DFT results

BaAl2HfO6 (R32) was studied in DFT-r2SCAN (remark: without LO-TO splitting), where its highest-frequency Γ mode without LO–TO splitting equals 764 cm⁻¹.

Within DFT-PBEsol, rhombohedral sodium niobium nitride NaNbN₂ (R-3m, No. 166) ((0001) plane strained biaxially by +1%) (remark: doubtful) is found to have a hole eff. mass (directional harmonic avg.) of 0.308 m₀.

Within LAK, monoclinic Ti₅CN₄ (C2/m, No. 12) (under +0.75% shear between [001] and [010]) is found to have a D(E) averaged from about 0.2 eV below to about 0.2 eV above EF of 0.348 states/eV per atom.

Within MACE-MPA-0 (machine-learned potential), hexagonal chromium tungsten nitride CrWN₂ (P-6m2, No. 187) is found to have a total energy with respect to the P-62m-ordered phase of 30.73 meV atom⁻¹.